1. CaRhAsF [P4/nmm], (101) surface, 10.8 Å film: PET-MAD-S 1.6 (machine-learned potential) surface energy 0.87 J/m2
2. Ti2MoC2Si [P63mc]: HSE06 density of states within about 0.4 eV of the Fermi level 0.251 states/eV per atom
3. fluorite UO2, neutral U vacancy, 24 atoms per supercell: PBEsol (remark: doubtful) density of states within about 0.4 eV of the Fermi level 1.288 states/eV per atom, spin polarisation near the Fermi level 88.04 %
4. Ni2In3 [P-3m1, no. 164]: PBEsol+DMFT largest lasting moment of a d shell in the paramagnet 0.042 μB, largest instantaneous moment of a d shell 0.953 μB
5. Y2PtIn, (110)-oriented film, approximately 10 Å thick, indexed in the ordered unit cell, with Cd on the outermost In sites: MVS computed band gap 0.00 eV
6. Sc4Au2CuGa [R-3m, no. 166]: PET-OMat-S (machine-learned potential) elastic constant C44 32.12 GPa, Poisson's ratio (Hill average) 0.329, longitudinal speed of sound in a polycrystal 4.262 km/s, transverse speed of sound in a polycrystal 2.153 km/s, elastic Debye temperature 269.1 K
7. LiErS2 [R-3m, no. 166]: TASK largest spin moment on one atom 2.859 μB
8. YNi4Ga6 [P-6m2, no. 187], neutral Ni antisite on the Ga site (12-fold site), 33 atoms per supercell: r2SCAN+rVV10 density of states within about 0.4 eV of the Fermi level 0.413 states/eV per atom